| Compound | System | Functional | Remark | RA product [fΩ m²] | Mean probability of electron backscattering at the interface [%] | Ballistic Landauer conductance per unit area [×10¹⁵ S/m²] |
|---|---|---|---|---|---|---|
| Σ83 (119)[1-10] symmetric tilt grain boundary in rock-salt TaC | - | LAK + Landauer transport | the same calculation in r2SCAN missed its lab check on pure metals' clean boundaries | 1.74 | 63.0 | 0.3620 |
| Si-terminated fluorite CoSi2(111) / 4 atomic planes of hcp Ti(0001) / Si-terminated fluorite CoSi2(111) junction | stack listed bottom to top, 7:12:7 surface unit cells, maximum strain 1.5%, twist between close-packed rows of successive crystals 11° then 11°, leads aligned | LDA + Landauer transport | the same calculation in r2SCAN missed its lab check on sharp joins of pure metals; an idealized interface; a layer is distorted or partly rebuilt; its magnetic state is unsure | 3.33 | 73.4 | 0.2203 |